Simulation summary

Cs2CaScI6 (P-6m2), start: r²SCAN / G0W0 from r2SCAN / smallest vertical quasi-particle gap at the G₀W₀ level with an r²SCAN reference 1.49 eV
otavite (CdCO3) (R-3c) / G0W0 from r2SCAN / smallest vertical quasi-particle gap at the G₀W₀ level with an r²SCAN reference 6.56 eV / smallest vertical gap minus band gap by single-shot GW on r2SCAN orbitals 0.91 eV